Q: What does DFT-r2SCAN give for the yttrium molybdenum nitride YMoN3 [C2/c]?
A: The heat of formation is -1.12 eV atom⁻¹.

Task: estimate the r²SCAN+rVV10 result for P63/mmc Os(0001) on R-3m Bi(0001).
Answer: interfacial work of separation 1.44 J/m², shortest interfacial contact distance 2.89 Å and contact potential V_c 1.41 eV

Task: estimate the r²SCAN+rVV10 with HSE06 band edges result for In2Se3-oct on In2Se3-tet (remark: unreliable, as it has next to no gap).
Answer: conduction band step from In2Se3-tet to In2Se3-oct -1.22 eV

Task: estimate the r²SCAN+rVV10 result for a TbZn(100) (Pm-3m)/Rh(100) (Fm-3m) junction.
Answer: interfacial work of separation 4.59 J/m², shortest interfacial contact distance 2.39 Å and contact potential V_c -0.833 eV

Task: estimate the r²SCAN+rVV10 result for a Mo(100) (Im-3m)/Bi4Si3O12(100) (I-43d) junction.
Answer: shortest interfacial contact distance 2.01 Å and interface dipole potential -0.686 eV

Q: What does r²SCAN+rVV10 give for Ru(0001) on La2SiO5(100) (X1 oxyorthosilicate structure) (remark: this method failed a lab check: a work of adhesion's change between two substrates)?
A: The interfacial work of separation is 1.09 J/m², the work of adhesion (capped at twice the metal surface energy) is 1.09 J/m² and the wetting angle is 132 deg.

Q: What does r²SCAN+rVV10 with HSE06 band edges give for the MoS2(0001) (P63/mmc)/Ba3P2O8(0001) (R-3m) interface?
A: The valence band step from Ba3P2O8 to MoS2 is -0.00894 eV and the conduction band step from Ba3P2O8 to MoS2 is -5.62 eV.

Task: estimate the r²SCAN+rVV10 result for a ZnF2(100) (P42/mnm)/SrTiO3(110) (Pm-3m) junction.
Answer: interfacial work of separation 1.82 J/m², shortest interfacial contact distance 1.92 Å and interface dipole potential 1.18 eV